DFT results

Within r²SCAN+rVV10, a cluster of 5 Pd atoms on the clean Ti termination of TiN(111) (no reaction with the surface) (remark: this method missed its lab check; a larger cell may hold a lower, longer shape; the program warned about an electronic state; the slab's magnetism may be an artefact) is found to have an energy of the heaped or upright form less the flat-lying form of 2.56 eV.
Within PBEsol on r²SCAN geometries, Cu impurity in hexagonal hafnium diboride (P6/mmm, hexagonal) (chemical potentials bounded by the elemental phases or spontaneous vacancy formation, competing compounds not considered) (remark: the same calculation in r2SCAN missed its lab check; may not be converged with the cell's size; this route is in doubt) is found to have an equilibrium activation energy of diffusion by Hf vacancies, from its most stable site (Hf-rich) of 13.96 eV and an equilibrium activation energy of diffusion by Hf vacancies, from its most stable site (B-rich) of 6.66 eV.
atomic P on the Al-terminated θ-CuAl2(001) surface (most favorable site, 1.4 P atoms nm⁻²) was studied in rev-vdW-DF2, where its vibrational frequency of P in the fixed host (lowest of three modes) equals 203 cm⁻¹, its vibrational frequency of P in the fixed host (middle of three modes) equals 246 cm⁻¹ and its vibrational frequency of P in the fixed host (highest of three modes) equals 309 cm⁻¹.
the gas-phase dissociation AsCl2(OEt) → AsCl(OEt) + Cl was studied in CCSD(T)//ωB97X-D3(BJ) (remark: not checked against measurements), where its bond dissociation energy at 0 K equals 3.40 eV.
Within r²SCAN, the C11b MoSi2 (112)[1-10] symmetric tilt GB with Si on Mo sites (boundary loaded with 1.22 solute atoms per nm²) (remark: not checked against measurements) is found to have a segregation energy from the same sort of site in bulk MoSi2 (negative if bound) (most stable site) of -2.81 eV.
Within scalar-relativistic r²SCAN, the nitrogen–xenon neutral-atom pair in isolation (most stable electronic state found) is found to have a highest occupied orbital energy (3 Å apart) of -7.78 eV and a highest occupied orbital energy (3.25 Å apart) of -8.10 eV.
the gas-phase dissociation nHexNH2 → CH3CH2CH2CH2CH2CH2NH + H (parent molecule: hexylamine) was studied in ωB97M-V//ωB97X-D3(BJ) (remark: not checked against measurements), where its bond dissociation energy at 0 K equals 4.21 eV.
Within rev-vdW-DF2//r²SCAN+rVV10, the reaction MoF6 → MoF5* + F* (dissociative adsorption) on uncovered Mo(110) surface (slab model with a 1.12 nm² lateral cell) (remark: not checked against measurements) is found to have an adsorption energy before reaction (negative if bound) of -2.59 eV.
Within LC-ωPBE-D3(BJ)/SMD//B3LYP-D4, the attack of HF in water that breaks the Si-Si bond of SiH(GeH3)2-SiH3 (a model cluster for SiGe) (with 3 extra water molecules treated explicitly, 1 mol L⁻¹ etchant, direct pathway involving no adduct) (remark: this method missed its lab check) is found to have a Gibbs energy of the reactant complex relative to the separated reactants (25 °C) of 28.4 kJ/mol, a Gibbs energy of the transition state relative to the separated reactants (Si-F forms, Si-Si breaks and 3 H transfers, 25 °C) of 132.6 kJ/mol and a Gibbs energy of the product complex relative to the separated reactants (25 °C) of -28.1 kJ/mol.
Within r²SCAN, antipolar orthorhombic (Pbca) HfO2 doped with 9.38 cat.% Mg, charge-compensated by oxygen vacancies on 4.69% of the O sites (fully relaxed Hf29Mg3O61 supercell, one special quasi-random structure) (remark: not checked against measurements) is found to have a shortest edge of the pseudocubic cell of 5.021 Å, a middle edge of the pseudocubic cell of 5.096 Å and a longest edge of the pseudocubic cell of 5.182 Å.
oxygen vacancy in TaN(001)/amorphous SiO2/TaN(001) capacitor stack with 4.0 nm⁻² of additional oxygen (2-fold Si-coordinated site in a-SiO2, 3.9 Å from the electrode's outermost plane at interface 2, 8.0×10¹³ cm⁻²) was studied in r²SCAN (remark: one site in one model; only its sign was checked against measurements), where its shift of the electron barrier (positive if the effective work function rises) equals -0.14 eV.
The reaction 1/2 Cl2(g) → Cl(surface) on Ir(111), with a quarter layer of O in fcc hollows (2×2), after adsorbing 11.8 Cl per nm² (periodic surface cell, 1.02 nm² in area) was studied in r²SCAN+rVV10 (remark: this method missed its lab check; a rebuilt layer, which a real surface needn't reach; r2SCAN+rVV10's magnetism here may be an artefact), where its mean reaction energy (from zero up to this coverage) equals -1.14 eV and its mean reaction energy (from 7.9 per nm² up to this coverage) equals -0.60 eV.
Within optB88-vdW//r²SCAN+rVV10, an inhibitor layer of 1,3-diisopropylimidazol-2-ylidene (bound by IiPr → IiPr*) on bare Cu(111) (1.48 nm² cell) (remark: r2SCAN+rVV10 missed its lab check on layers' densities and losses) is found to have a saturation coverage (until sites run out or further molecules gain over 0.5 eV less than the first) of 1.3 molecules per nm².
Trihydrido(trimethylamine)aluminium adsorbed on bare Ru(0001) (1.01 nm² cell) was studied in transition-state theory on rev-vdW-DF2//r²SCAN+rVV10 (remark: this method missed its lab check on desorption), where its Arrhenius activation energy of molecular desorption (250 °C) equals 3.99 eV, its log10 of the rate constant of molecular desorption in s⁻¹ (150 °C) equals -30.0, its log10 of the rate constant of molecular desorption in s⁻¹ (250 °C) equals -20.9, its log10 of the rate constant of molecular desorption in s⁻¹ (350 °C) equals -14.8 and its log10 of the rate constant of molecular desorption in s⁻¹ (450 °C) equals -10.3.
Within B3LYP-D4/C-PCM, the aqueous cleavage of the Si-O bond of Si(OH)3-OSiH3 (a cluster model of SiO2) by HF with H3O⁺ (3 further explicit waters, etchant at 1 mol/L, its parts already together, associative path) (remark: this method missed its lab check) is found to have a Gibbs energy rise at 25 °C (between the two points that set ωB97M-V's barrier) of 68.6 kJ/mol.
free-standing pristine monolayer 1H-MoS2, at 2% biaxial tension was studied in r²SCAN+rVV10, where its highest filled level relative to the vacuum equals -6.02 eV and its lowest empty level relative to the vacuum equals -4.72 eV.
Within PBEsol, tetragonal (P42/nmc) Hf0.5Zr0.5O2 with Co on 3.12% of the cation sites and compensating vacancies on 1.56% of the O sites (stress-free, one quasi-random Zr16Hf15CoO63 cell) (remark: not checked against measurements) is found to have a shortest edge of the pseudocubic cell of 5.059 Å, a middle edge of the pseudocubic cell of 5.060 Å and a longest edge of the pseudocubic cell of 5.162 Å.
cubic carbon (Fd-3m, cubic) (compressed along the [100] axis, cell otherwise free to relax) was studied in r²SCAN, where its volume change (at 0.8% compressive strain) equals -0.6 %, its volume change (at 2% compressive strain) equals -1.6 %, its volume change (at 4% compressive strain) equals -3.0 %, its volume change (at 6% compressive strain) equals -4.5 %, its volume change (at 8% compressive strain) equals -5.8 % and its volume change (at 10% compressive strain) equals -7.0 %.
the copper–rhodium neutral-atom pair in isolation (lowest-lying state found, measured from the free-atom dissociation limit) was studied in scalar-relativistic MP2 (remark: not checked against measurements), where its interaction energy (0.8 Å apart) equals 335.8 eV, its interaction energy (0.9 Å apart) equals 203.6 eV, its interaction energy (1 Å apart) equals 125.1 eV, its interaction energy (1.1 Å apart) equals 76.79 eV, its interaction energy (1.2 Å apart) equals 46.85 eV and its interaction energy (1.3 Å apart) equals 28.22 eV.
The etch step *WI3 + *I → WI4(g) (the W is an adatom, and takes I from the terrace) on W(110) at a terrace loading of 0.9 I/nm² (periodic surface cell, 1.13 nm² in area) was studied in RPBE//r²SCAN+rVV10 (remark: not checked against measurements; the initial surface has a lower form), where its reaction energy (to the adsorbed product in its lowest form found) equals 0.60 eV.
An In atom (with a share of the trapped electrons; neighbours O at 2.09, 2.17, 2.18, 2.21 and 2.42 Å; nearest metal Ga at 2.80 Å; 2.01 Å from the defect) at an O vacancy (charge 0; the missing O was bonded to 2 In, 1 Ga and 1 Zn; nearest metals Ga at 1.7 Å, In at 2.0 Å, In at 2.2 Å, Zn at 2.2 Å and Zn at 3.1 Å) in amorphous mixed oxide of indium, gallium and zinc in the atomic proportions 2:1:1 was studied in r²SCAN (remark: such values missed their lab check, which had only other elements; a learned potential made the glass; it may ionize in a larger cell), where its quadrupole coupling C_Q of ¹¹⁵In equals 133 MHz and its field-gradient asymmetry η equals 0.60.
the gas-phase reaction GaH2(hmds) → GaH2 + hmds (hmds: bis(trimethylsilyl)amido) was studied in a collision-limit estimate on r²SCAN-D4//PBE0-D3(BJ) (remark: not checked against measurements), where its log10 of an upper bound on the high-pressure rate constant in s⁻¹ (200 °C) equals -22.4, its log10 of an upper bound on the high-pressure rate constant in s⁻¹ (300 °C) equals -15.2 and its log10 of an upper bound on the high-pressure rate constant in s⁻¹ (400 °C) equals -10.2.
gaseous Si(nBu)Cl3 (name: butyltrichlorosilane) was studied in binary-encounter-Bethe (BEB) theory on Hartree-Fock orbitals with an ωB97M-V threshold (remark: not checked against measurements), where its electron-impact ionization rate coefficient (Maxwellian electrons, kT = 2 eV) equals 2.5e-16 m³/s, its electron-impact ionization rate coefficient (Maxwellian electrons, kT = 3 eV) equals 2.8e-15 m³/s, its electron-impact ionization rate coefficient (Maxwellian electrons, kT = 5 eV) equals 2.3e-14 m³/s and its electron-impact ionization rate coefficient (Maxwellian electrons, kT = 10 eV) equals 1.4e-13 m³/s.
A Ga atom (bonded to 6 O at 1.86 to 2.20 Å) in amorphous In-Ga oxide (In:Ga = 1:2) (defect-free, quenched sample 1) was studied in LAK on r²SCAN geometries (remark: such values missed their lab check; a learned potential made the glass), where its quadrupole coupling C_Q of ⁷¹Ga equals 29.4 MHz.
The etch step (*Ge)(*Si)SiCl2 + Cl(g) → (*Si)SiCl3 + *Ge• (Cl• breaking the Si-Ge back bond, from the Si side; once the site has reacted with 1 Cl2) on Si0.5Ge0.5(100)-(2×1), with one Cl on each dimer atom (periodic surface cell, 1.22 nm² in area) was studied in RPBE//r²SCAN+rVV10 (remark: not checked against measurements; includes the strain of a crowded layer; one random arrangement of the alloy; without the halogen atom's spin-orbit coupling), where its adsorption energy before reaction (negative if bound) equals -0.09 eV.
Within RPBE on rescaled rev-vdW-DF2 geometries, one boron atom replacing silicon 2.1 Å into CsCl-type RuSi from the (110) facet terminated by ruthenium and silicon (remark: the same calculation in rev-vdW-DF2 missed its lab check on pure metals) is found to have a substitution energy (B taken from gaseous BH3 minus 3/2 H2, Si returned to solid Si) of 0.77 eV and a segregation energy (from the like site 4.2 Å deep, negative if this site is favored) of -0.04 eV.
Zn(hfac) adsorbed on Rh(111) (hfac: hexafluoroacetylacetonate) was studied in RPBE//rev-vdW-DF2 (remark: the same calculation in rev-vdW-DF2 missed its lab check), where its formation energy (against Zn(s), H2O(g), CH4(g), HF(g) and H2(g)) equals 11.34 eV.
Within ωB97M-V/SMD//B3LYP-D4, the aqueous cleavage of the Si-N bond of Si(NH2)3-N(SiH3)2 (a cluster model of silicon nitride) by NH2O⁻ (3 further explicit waters, etchant at 1 mol/L, associative path) (remark: this method missed its lab check; the change with temperature is unreliable; ωB97M-V's Si-N barriers are far below those from measured etch rates) is found to have a Gibbs energy barrier at 80 °C (largest rise from the reactants or any minimum reached first) of 102.1 kJ/mol and a log10 of the Eyring rate per bond in s⁻¹ (80 °C, 1 mol/L of etchant) of -2.2.
Within LAK on r²SCAN geometries, an O atom (bonded to 4 In; 3.57 Å from the defect) at interstitial H (charge -1; as a hydroxyl; nearest metals In at 2.6 Å, In at 2.7 Å, In at 2.9 Å, Ga at 3.1 Å and In at 3.3 Å) in amorphous InGaZnO4 of low density (5.53 g/cm³) (remark: such values missed their lab check; a learned potential made the glass; metals trap two of the electrons, and in HSE06 such forms are almost never as stable as charge +1) is found to have a quadrupole coupling C_Q of ¹⁷O of 3.44 MHz.
Within LDA, polar Pca2₁ ZrO2 containing Sc on 12.5% of cation sites together with compensating O-site vacancies on 3.12% of O sites (cell and ions relaxed to zero stress, single Zr28Sc4O62 SQS cell, single-domain state, 1 along the long axis, 3 along P measured from the fluorite phase) (remark: not checked against measurements; the polar phase is strongly distorted) is found to have an elastic constant C11 of 310 GPa, an elastic constant C22 of 418 GPa, an elastic constant C33 of 422 GPa, an elastic constant C23 of 145 GPa, an elastic constant C13 of 109 GPa and an elastic constant C12 of 144 GPa.
the gas-phase reaction Co(hfac)2 → Co(hfac) + hfac (hfac: hexafluoroacetylacetonato) was studied in a collision-limit estimate on ωB97M(2)//PBE0-D3(BJ) (remark: not checked against measurements), where its log10 of an upper bound on the high-pressure rate constant in s⁻¹ (200 °C) equals -26.7, its log10 of an upper bound on the high-pressure rate constant in s⁻¹ (300 °C) equals -18.3 and its log10 of an upper bound on the high-pressure rate constant in s⁻¹ (400 °C) equals -12.4.
Within HSE06 ΔSCF, an O atom (bonded to 3 Hf at 2.06 to 2.21 Å; 1.4 Å into the amorphous HfO2 from the interface) in a stack of a-HfO2/a-In2O3 stack (remark: atoms' shifts narrowly missed their lab check; one small model of the interface; includes this model's interface dipole) is found to have a core-level O 1s binding-energy shift (relative to the mean line inside the amorphous In2O3) of 0.20 eV.